Simulation summary

At the EAM (force field) level, TiMo2 in Cmmm shows a cell volume per atom of 16 A^3/atom.

According to HSE, Al₃GaP₃As in P3m1, trigonal has a calculated lowest direct band-gap energy E_dir of 2.400 eV.

At the GGA-PBEsol level, ZnCd₂Mg₂S₅ in I4̄m2, tetragonal shows a Debye temperature Θ_D from the average sound velocity of 275.6 K.

According to mBEEF, AgSrSb in P6₃/mmc, hexagonal has a calculated E_g of 0.2 eV.

According to r²SCAN, Al4CO4 in Cmc21 (+2% uniaxial strain along [010]) (remark: without LO-TO splitting) has a maximum zone-center phonon frequency (no LO-TO splitting) of 911 cm⁻¹.

According to PET-OMat-S (machine-learned potential), V₂NbHfC₄ in P2/m, monoclinic has a lowest zone-center optical phonon frequency (negative if imaginary) of 85.97 cm⁻¹.

At the B1WC level, SnPt2S2Se4 in C2 shows a calculated lowest direct band-gap energy E_dir of 1.541 eV.

At the HSE06+D3 level, TiF2 in R3m (remark: without LO-TO splitting) shows a maximum zone-center phonon frequency (no LO-TO splitting) of 593 cm⁻¹.

At the r2SCAN-L level, Cu2Al in Fm-3m shows an electronic density of states near the Fermi level (within about 0.2 eV) of 0.399 states/eV per atom and a Fermi velocity averaged over the Fermi surface of 10.79 10⁵ m/s.

According to r2SCAN+D3(BJ), ZrHfS₃Te in P3m1, trigonal has a lattice parameter a of 3.726 Å, a unit cell dimension c of 12.23 Å, a density of 5.576 g/cm³, a mean nearest-neighbour distance of 2.608 Å, a shortest bond length from S to its first coordination sphere of 2.521 Å and a longest S bond length in the first coordination shell of 2.579 Å.

At the GGA-PBEsol level, Cd4ZnS2Se3 in Imm2 shows a calculated E_g of 0.7 eV.

According to r²SCAN, Mg2ScPd3 in P4/mmm (+3% uniaxial strain along [110]) has a lattice parameter a of 3.310 Å, a unit cell dimension c of 9.119 Å, a density of 6.862 g/cm³, a mean nearest-neighbour distance of 2.761 Å, a shortest bond length from Sc to its first coordination sphere of 2.782 Å and a longest Sc bond length in the first coordination shell of 2.827 Å.

At the HSE06+BSE level, PNO in I212121 (-3% biaxial strain in the (010) plane, other dimensions held) shows an E_b (lowest direct exciton) of 0.966 eV, a lowest optically allowed excitonic transition energy of 6.177 eV and a refractive index n at 589 nm with electron-hole interaction of 1.895.

At the HISS level, WO₃ in P4̄2₁m, tetragonal shows a calculated E_g of 3.2 eV. In experiments on WO3 (P21/c), the band gap is 2.7 eV.

At the HISS+SOC level, In₂BaTeSe₃ in C2, monoclinic (-3% (100) biaxial strain) shows a calculated E_g of 2.5 eV.

According to DFT-LDA, CSi₃ in Fmm2, orthorhombic has an electronic density of states near the Fermi level (within about 0.2 eV) of 0.113 states/eV per atom.

At the DFT-LDA level, Sn₄Ca in I4/mmm, tetragonal shows a formation energy from the elements of -0.2 eV per atom.

At the r2SCAN+D3(BJ)-ATM level, HgLi₂Br₄ in P4̄2m, tetragonal shows a calculated E_g of 2.6 eV.

At the r²SCAN level, ordered Si₀.₁Ge₀.₉ in I4̄m2, tetragonal (+1.6% axial strain in the [110] direction) shows a cell volume per atom of 23 A^3/atom.

At the HSE level, AgPd₅S in P4/mmm, tetragonal shows an elastic tensor component C44 of 14.97 GPa, a VRH Poisson's ratio of 0.400, a polycrystalline longitudinal elastic wave velocity v_l of 4.307 km/s, a speed of sound (shear waves, polycrystal) of 1.759 km/s and a Debye temperature Θ_D from the average sound velocity of 238.2 K.

At the HSE level, CoIrNb in P6₃/mmc, hexagonal (under an applied pressure of 12 GPa) shows a lowest zone-center optical phonon frequency (negative if imaginary) of 134.0 cm⁻¹.

According to PET-OMat-S (machine-learned potential), ZnK₂RbCsP₂ in R3m, rhombohedral has a polycrystalline shear modulus in the Voigt-Reuss-Hill approximation of 6.12 GPa, a VRH Young's modulus of 16.12 GPa, an elastic tensor component C11 of 25.77 GPa, an elastic tensor component C12 of 8.75 GPa, an elastic tensor component C13 of 8.46 GPa and an elastic tensor component C33 of 29.15 GPa.

At the r²SCAN level, Hg₃Cd₃Se₂Te₄ in Cm, monoclinic (+2.4% axial strain in the [010] direction) shows a longest Se bond length in the first coordination shell of 2.719 Å and an average strain perpendicular to the loading direction of -0.855 %.

At the r²SCAN level, Pb₃Ru₅ in Cmmm, orthorhombic shows a lowest zone-center optical phonon frequency (negative if imaginary) of 65.95 cm⁻¹.